First-principles data

We ran ωB97M-V/SMD//B3LYP-D4 on the Si-Si bond oxidation of SiH3-SiH3 (silicon cluster model) by HO2⁻ in aqueous solution (1 further explicit water, etchant at 1 mol/L, an alternative to the lowest path found, multistep oxidation) (remark: this method missed its lab check; with so few waters the barrier may be far off) and found that its Gibbs energy barrier at 25 °C (largest rise from the reactants or any minimum reached first) is 45.1 kJ/mol. We ran HSE06 hybrid DFT on the Co_Al defect in ordered In0.5Al0.5P [P-4m2] (remark: less sure for a partly filled d or f shell; this method missed its lab check) and found that its transition level above valence band (0/-1) is 0.17 eV and its transition level below conduction band (0/-1) is 2.10 eV.